First-principles data

1. unsupported 6-cation-layer Hf0.5Zr0.5O2 (001) slab cleaved from the monoclinic P21/c phase, alternate Hf and Zr planes, 2×1 cell, no passivation, 2 In for Hf and 1 V_O per 53 Å² of cell area, dopants in the topmost cation layer of the face with the lower vacuum level before doping: r2SCAN+rVV10 (remark: this method missed its lab check) In dopant segregation energy referenced to the mid-film position, negative for favorable segregation -0.834 eV per In